Compound  Symmetry  Case  Functional  Remark  Result
SiGe (F-43m) with Mn on 1.56% of the Ge sites (3.7×10²⁰ cm⁻³)  -  ordered alloy, periodic array of neutral dopants, at the undoped r2SCAN lattice, no spin-orbit coupling  LAK on r2SCAN geometries  not checked against measurements; its carriers are neither clearly free nor bound; the valence band edge is ill-defined  band center of the minority-spin Mn d impurity band in the conduction band relative to E_VBM 1.61 eV; minimum energy of the minority-spin Mn d band within the conduction band, measured from the valence-band edge 1.07 eV; upper edge of the minority-spin manganese d level in the conduction band above the valence-band maximum 1.92 eV; fractional occupation of the conduction-band Mn d level in the minority spin channel 0.0 %; percentage of the minority-spin Mn d level in the conduction band residing on the Mn atom 46 %
Al7BN8  #8  Pt substituting for Al (Pt_Al), ordered-alloy cell, site 4b, N coordination number 4, mean interatomic distance to these N atoms 1.90 Å  r2SCAN with HSE06 band edges  -  E_ZPL (hole capture, initial charge -1) 2.79 eV; reorganisation energy λ for hole capture by a centre of charge -1 1.06 eV; mean energy of the phonons coupled to hole capture by a centre of charge -1 49 meV; HR factor S, lower limit (h⁺ capture, charge state -1) 21.4; classical activation barrier to radiationless hole capture at a centre of charge -1 0.71 eV; full width at half maximum of the emission band at 300 K for hole capture at charge -1 0.62 eV
monoclinic ZrO2  #14  complex formed by Si substituting for Zr and Nb substituting for Zr (Si_Zr–Nb_Zr), charge 0, spin 1/2, about C1 symmetry, nucleus: Zr with 7 O at 2.03 to 2.31 Å, 3.94 Å from the atom with the most spin  r2SCAN on HSE06 geometries  -  atomic spin population (Voronoi partitioning) 0.006 electrons
a-InGaZnO4 model prepared by cooling at 3 K/ps  -  H atom (neighbours Zn at 1.74 Å (which has 3 O), In at 1.88 Å (4 O); nearest O at 2.88 and 2.92 Å) at an O vacancy holding one H (charge +1; as H on metal; the missing O was bonded to 1 In, 1 Ga and 1 Zn; nearest metals Zn at 1.8 Å, In at 2.0 Å, Ga at 2.5 Å, Ga at 3.3 Å and In at 3.7 Å)  HSE06 on r2SCAN geometries  such values missed their lab check, which had only other elements; a learned potential made the glass  ²H QCC (C_Q) 0.076 MHz; electric-field-gradient (EFG) asymmetry η 0.01